DFT results

| crystal | symmetry | system | method | remark | result |
|---|---|---|---|---|---|
| orthorhombic LiO5TeV | #19 | H in an interstitial position (H_i) | r²SCAN with HSE06 band edges | - | transition level above valence band (+1/0) 2.02 eV; transition level below conduction band (+1/0) 2.00 eV |
| rhombohedral DySe2Tl | #166 | N dopant on a Se site (NSe) | HSE06 hybrid DFT | 4f levels left out | transition level above valence band (0/-1) 0.00 eV; transition level below conduction band (0/-1) 1.70 eV |
| m-O2Zr | - | Cl in an interstitial position (Cl_i) | r²SCAN with HSE06 band edges | further charges may be stable | transition level above valence band (+3/+1) 1.35 eV; transition level below conduction band (+3/+1) 3.85 eV; transition level above valence band (+1/0) 1.80 eV; transition level below conduction band (+1/0) 3.41 eV; transition level above valence band (0/-1) 1.89 eV; transition level below conduction band (0/-1) 3.32 eV |
| tetragonal MgSe4Zn3 | #121 | Se self-interstitial (Se_i) | HSE06 hybrid DFT | - | transition level above valence band (+2/+1) 0.31 eV; transition level below conduction band (+2/+1) 2.37 eV; transition level above valence band (+1/0) 0.34 eV; transition level below conduction band (+1/0) 2.34 eV |
| tetragonal BaCu2O2 | #141 | Cu vacancy defect (VCu) | r²SCAN with HSE06 band edges | further charges may be stable | transition level above valence band (0/-1) 0.52 eV; transition level below conduction band (0/-1) 2.07 eV |
| monoclinic HfO4Zr | #7 | Sc dopant on a Hf site neighboring a Mg dopant on a Hf site (ScHf–MgHf), alloy with ordered site occupancy | HSE06 hybrid DFT | the host may rearrange around Mg_Hf–Sc_Hf(+2); the host may rearrange around Mg_Hf–Sc_Hf(+1) | transition level above valence band (+2/+1) 0.50 eV; transition level below conduction band (+2/+1) 5.08 eV |
| ZrSiO4 | I41/amd | N on O's site next to P on Si's site | r2SCAN meta-GGA | - | transition level above valence band (+2/+1) -0.01 eV; transition level above valence band (+1/0) 0.92 eV; transition level above valence band (0/-2) 5.20 eV |
| cubic Cd3MgTe4 | #215 | Te self-interstitial (Te_i) | HSE06 hybrid DFT | further charges may be stable | transition level above valence band (+2/0) 0.34 eV; transition level below conduction band (+2/0) 1.66 eV |